formula & space group & case & theory & result \\
\hline
ZrMoN2 & P-6 & neutral Zr vacancy (3-fold site), 36-atom cell & DFT-PBEsol & DOS within ~0.4 eV of E$_F$ 0.251 states/eV per atom \\
LaCo$_3$Ni$_2$ & Cmmm, orthorhombic & - & DFT-r2SCAN & DOS within ~0.4 eV of E$_F$ 0.918 states/eV per atom; DOS spin polarization near E$_F$ -68.43 %; largest local spin magnetic moment μ$_{spin}$ 1.678 Bohr magnetons \\